Computed values

PBEsol on HSE06 geometries run on 4H-silicon carbide, gold dopant on a silicon site (Au_Si), 4H polytype, charge -2, spin 1/2, on the hexagonal site of Si, about Cs symmetry, nucleus: C with 4 Si at 1.87 to 1.90 Å, 4.76 Å from the atom with the most spin, mean of 2 alike finished: A_iso(¹³C) = 12.1 MHz, dipolar ¹³C hyperfine coupling constant T (A∥ = a_iso + 2T) = 5.51 MHz, spin-up minus spin-down electron count in the atom's Voronoi cell = 0.048 electrons